r2SCAN predicts that magnesium imide (P4/nmm) has a heat of formation of -0.7 eV atom⁻¹.
r2SCAN predicts that CaPt2Au3 (P6/mmm) has a maximum zone-center phonon frequency without the nonanalytic correction of 213 cm-1, a wavenumber of the softest optical phonon of 27 cm-1 and a vibrational frequency of calcium moving in phase with its own copies of 113 cm-1.
r2SCAN predicts that LaCoN (P4_2/mmc) has a calculated density of 7.05 g/cm3, an energy relative to the most stable decomposition products of 164 meV atom⁻¹, an atomisation energy per atom of 5.33 eV atom⁻¹ and a DOS at the Fermi level of 0.26 per eV per atom.
As measured, NaNbO3 (Pbcm) has a band gap of 3.48 eV. r2SCAN+rVV10 predicts that rhombohedral sodium metaniobate (R3c) has a calculated VBM–CBM gap of 3.3 eV.
r2SCAN gives Li2PdAg3 (P-3m1) a heat of formation of -0.2 eV atom⁻¹.
r2SCAN+rVV10 predicts that MgCuGa (Pnma) has a V/N of 16 Å³ per atom.
r2SCAN+rVV10 predicts that La3SiCl3 (Pm-3m) has a V/N of 30 Å³ per atom.
r2SCAN+rVV10 gives K2HfP2 (Ibam) a mean refractive index change per unit pressure of 21.96 10⁻³ per GPa, a largest stress-optical coefficient of 70.2 per TPa, a maximum acousto-optic figure of merit M_2 for longitudinal waves of 54.44 10⁻¹⁵ s³/kg and a largest Brillouin scattering figure of merit n⁷p²/ρv of 1697 10⁻⁹ m² s/kg.
r2SCAN predicts that Li7N2H (P-6m2) has a ⁷Li NQR frequency of 0.342 MHz and a ⁷Li QCC of 0.685 MHz.
r2SCAN gives Na2TlYO4 (P2/m) (temperature: 300) a largest principal value of the r2SCAN BTE lattice thermal conductivity tensor at room temperature of 5.71 W/m-K, a 300 K lattice thermal conductivity (LTC) in the lowest-κ direction from r2SCAN Boltzmann transport calculations of 2.59 W/m-K, a r2SCAN Boltzmann-transport lattice thermal conductivity anisotropy (highest/lowest direction) at room temperature of 2.20, a mean κ_lat at room temperature with no phonon–isotope scattering (r2SCAN phonon BTE) of 4.09 W/m-K, a mean fractional phonon linewidth ⟨Γ/ω⟩ at room temperature from r²SCAN of 3.9 % and a phonon mean free path at which the normalized cumulative κ_L reaches 0.5 (BTE with r2SCAN, T = 300 K) of 21.0 nm.
r2SCAN gives CsCdIn6 (R-3m) a magnetic moment per atom of 0.0 μB per atom.
r2SCAN+U gives Pb2CoTaO6 (Fm-3m) (NM calculation) a calculated density of 10.38 g/cm3.